Computed values

corundum-type V2O3 in R-3c, (11-20) surface, 7.2 Å film
functional: DFT (r2SCAN)
remark: doubtful
N(E) within ~0.2 eV of E_F: 0.331 states/eV per atom
spin polarization P close to the Fermi level: 61.68 %
largest on-site spin moment: 1.645 Bohr magnetons

NbPd₈(100) slab in I4/mmm, #139, 4.1 Å thick
functional: DFT (PBEsol)
N(E) within ~0.2 eV of E_F: 1.377 states/eV per atom

Cr4SnS8 in F-43m, (110) surface, 10.6 Å film
functional: DFT (PBEsol)
N(E) within ~0.2 eV of E_F: 0.412 states/eV per atom
spin polarization P close to the Fermi level: 77.02 %
largest on-site spin moment: 2.595 Bohr magnetons

BaMgGa₃(100) slab in I-4m2, #119, 11.3 Å thick
functional: HISS
N(E) within ~0.2 eV of E_F: 0.340 states/eV per atom

Nb₂MoCo(110) slab in Fm-3m, #225, 8.8 Å thick
functional: DFT (PBEsol)
N(E) within ~0.2 eV of E_F: 0.935 states/eV per atom
spin polarization P close to the Fermi level: 8.83 %
largest on-site spin moment: 0.981 Bohr magnetons

Ni2AuSn in I4/mmm
functional: DFT (r2SCAN)
N(E) within ~0.2 eV of E_F: 0.544 states/eV per atom

Co₃Sn₄(10-11) slab in R-3m, #166, 10.3 Å thick
functional: r²SCAN+rVV10
N(E) within ~0.2 eV of E_F: 0.885 states/eV per atom

MgScZr₂, (110)-oriented film, ~9 Å thick, outermost Mg replaced by Cd
functional: DFT (PBEsol)
N(E) within ~0.2 eV of E_F: 1.394 states/eV per atom

W₃B(010) slab in Cmcm, #63, 9.2 Å thick
functional: DFT (r2SCAN)
N(E) within ~0.2 eV of E_F: 0.606 states/eV per atom

La₆In₂Sb, (10-10)-oriented film, around 8 Å in thickness, indices relative to the ordered structure's axes
functional: AM05
N(E) within ~0.2 eV of E_F: 1.685 states/eV per atom

NbRh₂Zn in I4/mmm, #139
functional: hybrid DFT (HSE06)
N(E) within ~0.2 eV of E_F: 0.290 states/eV per atom
⟨v_F⟩: 7.062 10⁵ m/s

MoPtPdNi in P4mm, #99
functional: DFT (r2SCAN)
N(E) within ~0.2 eV of E_F: 0.777 states/eV per atom
⟨v_F⟩: 4.355 10⁵ m/s